Calculated properties

Within LAK, CaAg<sub>2</sub> intermetallic in Imma, #74 (remark: not checked against measurements) is found to have a total Fermi surface area, summed over both spins of 20.2 Å⁻², a mean Fermi velocity v<sub>F</sub> of 8.66 ×10⁵ m/s and a N(E<sub>F</sub>) of 0.347 states/(eV atom).
One N2 molecule in amorphous MgAl2O4 (at one cell's lowest site, centred 2.42 Å from the nearest atom of the undisturbed glass, closest contact N to Al 1.97 Å) was studied in PBE0-D3(BJ) on r²SCAN+rVV10 geometries (remark: not checked against measurements; a learned potential made the glass; the gas is partly an ion, which semilocal DFT favours), where its insertion energy (from the gas phase, negative when bound) equals 2.04 eV.
A C atom (in C4H10AlO; bonded to 3 H and Al, and to Al of the surface) of reacted AlMe2(OiPr) (split into C4H10AlO (on Al and O) and CH3 (on Al)) on bare α-Al2O3(0001) (coverage 0.73 per nm²) was studied in PBEsol ΔSCF on r²SCAN+rVV10 geometries (remark: not checked against measurements; other products may be lower), where its C 1s binding energy shift relative to C bonded to 3 H and Al in gas-phase AlMe2(OiPr) equals 0.16 eV.
Within DFT-HSE06, interstitial Ir in wurtzite GaN in P63mc (charge +2, spin 1/2, about Cs symmetry, nucleus: Ga with 4 N at 1.92 to 1.96 Å, 5.45 Å from the atom with the most spin) (remark: this charge is never the stable one) is found to have a ⁶⁹Ga quadrupole coupling constant of -10.1 MHz, an asymmetry parameter of the electric-field-gradient (EFG) tensor of 0.59, a Voronoi atomic spin population ρ of 0.003 electrons, an atomic p spin population ρ<sub>p</sub> (PAW sphere) of 0.002 electrons and a d-orbital spin population in the atom's PAW sphere of 0.001 electrons.